Calculated properties

[DFT (LDA)] Mg₂ScTa in Pmm2, (001)-plane biaxial strain: +0.8%: electronic density of states near the Fermi level (within about 0.2 eV) = 0.871 states/eV per atom, total energy per atom referenced to zero strain = 0.630 meV atom⁻¹, average in-plane normal stress (+ tensile, − compressive) = 0.866 GPa
[MACE-MPA-0 (machine-learned potential)] ordered Mg₀.₅Zn₀.₅O in R3m (remark: without LO-TO splitting): highest-frequency Γ mode without LO–TO splitting = 516 1/cm